Computed values

| crystal | symmetry | case | experimental value | method | remark | result |
|---|---|---|---|---|---|---|
| Al2 Se2 Te1 | R3m, #160 | - | - | PBE+D3(BJ) | doubtful | cell length c 28.25 Å |
| ordered PbZr0.5Ti0.5O3 | P4mm, #99 | - | - | GGA-PBE | doubtful | cell length c 9.022 Å |
| silica | I4_1/amd, #141 | +1.5% (100) biaxial strain | unstrained SiO2 (amorphous, fused quartz): density 2200 kg/m³ (298 K) | GGA-PBEsol | - | cell length c 8.598 Å; mass density 3.761 g/cm³; average nearest-neighbor distance 1.771 Å; smallest first-neighbour distance of silicon 1.767 Å; first-shell Si bond distance (max.) 1.813 Å; ε_zz (z normal to the (100) plane) -0.774 % |
| Al4 Cu2 Ni3 Pt1 | P3m1, #156 | +0.5% (10-10) biaxial strain | - | GGA-PBEsol | - | cell length c 9.859 Å; mass density 7.351 g/cm³; average nearest-neighbor distance 2.393 Å; smallest first-neighbour distance of platinum 2.528 Å; first-shell Pt bond distance (max.) 2.778 Å; ε_zz (z normal to the (10-10) plane) -0.484 % |
| Ti3Ta3Al2C4 | P-3m1 | +1.6% biaxial strain in the (11-20) plane | - | GGA-PBE | - | cell length c 19.24 Å; mass density 8.124 g/cm³; average nearest-neighbor distance 2.282 Å; smallest first-neighbour distance of carbon 2.089 Å; first-shell C bond distance (max.) 2.248 Å; ε_zz (z normal to the (11-20) plane) -0.741 % |
| Fe1 N2 V1 | P-4m2, #115 | ε_[100] = -1%, uniaxial | - | GGA-PBEsol | - | cell length c 4.226 Å; mass density 5.707 g/cm³; average nearest-neighbor distance 1.843 Å; smallest first-neighbour distance of nitrogen 1.831 Å; first-shell N bond distance (max.) 1.876 Å; mean lateral strain ε_lat 0.406 % |
| BaSrHf2O6 | P4/mmm | -2% biaxial strain in the (100) plane | - | GGA-PBEsol | - | cell length c 8.084 Å; mass density 8.270 g/cm³; average nearest-neighbor distance 2.196 Å; smallest first-neighbour distance of barium 2.902 Å; first-shell Ba bond distance (max.) 2.936 Å; ε_zz (z normal to the (100) plane) 0.974 % |
| Pb2 S2 Se1 Sn1 | I4mm, #107 | ε_[100] = +1%, uniaxial | - | GGA-PBEsol | - | cell length c 17.74 Å; mass density 7.178 g/cm³; average nearest-neighbor distance 2.890 Å; smallest first-neighbour distance of selenium 2.970 Å; first-shell Se bond distance (max.) 3.052 Å; mean lateral strain ε_lat -0.322 % |
| Nb1 O6 Sr2 Ti1 | P4/mmm, #123 | ε_[100] = -3%, uniaxial | - | GGA-PBEsol | - | cell length c 7.974 Å; mass density 5.607 g/cm³; average nearest-neighbor distance 2.099 Å; smallest first-neighbour distance of titanium 1.920 Å; first-shell Ti bond distance (max.) 1.992 Å; mean lateral strain ε_lat 0.647 % |
| ordered SrBr1.5I0.5 | P-6m2, #187 | +2.25% (10-10) biaxial strain | - | LDA | - | cell length c 12.18 Å; mass density 3.234 g/cm³; average nearest-neighbor distance 2.977 Å; smallest first-neighbour distance of bromine 2.926 Å; first-shell Br bond distance (max.) 2.972 Å; ε_zz (z normal to the (10-10) plane) -2.308 % |
| ordered Ba0.5Sr0.5Ti0.5Hf0.5O3 | I-4, #82 | -2% (110) biaxial strain | - | GGA-PBEsol | - | cell length c 7.910 Å; mass density 7.176 g/cm³; average nearest-neighbor distance 2.101 Å; smallest first-neighbour distance of titanium 1.916 Å; first-shell Ti bond distance (max.) 2.001 Å; ε_zz (z normal to the (110) plane) 1.264 % |
| In1 Pd1 Sn2 | P-3m1, #164 | -2.4% (10-10) biaxial strain | - | GGA-PBEsol | - | cell length c 5.292 Å; mass density 8.245 g/cm³; average nearest-neighbor distance 2.710 Å; smallest first-neighbour distance of palladium 2.646 Å; first-shell Pd bond distance (max.) 2.805 Å; ε_zz (z normal to the (10-10) plane) 3.140 % |
| Zn2SnGeO6 | R3 | +1.5% biaxial strain in the (10-10) plane | - | GGA-PBE | - | cell length c 13.95 Å; mass density 6.324 g/cm³; average nearest-neighbor distance 1.974 Å; smallest first-neighbour distance of oxygen 1.920 Å; first-shell O bond distance (max.) 2.337 Å; ε_zz (z normal to the (10-10) plane) -1.131 % |
| Hf1 O6 Ru1 Sr2 | I4/m, #87 | ε_[110] = -1.2%, uniaxial | - | GGA-PBE | - | cell length c 8.157 Å; mass density 7.012 g/cm³; average nearest-neighbor distance 2.129 Å; smallest first-neighbour distance of oxygen 1.979 Å; first-shell O bond distance (max.) 2.070 Å; mean lateral strain ε_lat 0.233 % |
| Al3 Ni2 | R-3m, #166 | +3% (11-20) biaxial strain | unstrained Al3 Ni2 (P-3m1): density 4.787 g/cm³ (X-ray) | GGA-PBEsol | - | cell length c 31.63 Å; mass density 4.774 g/cm³; average nearest-neighbor distance 2.482 Å; smallest first-neighbour distance of aluminum 2.434 Å; first-shell Al bond distance (max.) 2.978 Å; ε_zz (z normal to the (11-20) plane) -2.543 % |
| Ba2SnPbO6 | P4/mmm | -3% biaxial strain in the (100) plane | - | GGA-PBEsol | - | cell length c 8.158 Å; mass density 8.133 g/cm³; average nearest-neighbor distance 2.205 Å; smallest first-neighbour distance of barium 2.857 Å; first-shell Ba bond distance (max.) 2.981 Å; ε_zz (z normal to the (100) plane) 1.842 % |